the Mn-Co-Ga compound Mn2CoGa [F-43m] was studied in r2SCAN (remark: doubtful: the run may have ended in a false, metastable or unconverged electronic or spin state), where its lowest ω_opt(Γ) (< 0 if imaginary) equals 169.3 cm^-1.
the Li-Nb-Os-Pb compound LiNbOsPb [F-43m] was studied in MACE-MPA-0+D3(BJ) (machine-learned potential), where its volume per atom equals 16.2 Å³/atom.
the Ba-Ag-Al compound Ba2Ag2Al [Immm] was studied in PET-OMAD-S (machine-learned potential), where its lowest ω_opt(Γ) (< 0 if imaginary) equals 61.96 cm^-1.
PtGaGe [F-43m] was studied in r2SCAN, where its crystallographic density Dx equals 10.55 g/cm^3, its avg. NN distance rNN equals 2.584 Å, its lattice parameter a equals 5.967 Å and its mean bond length between the Pt site and its 8 nearest neighbours equals 2.584 Å.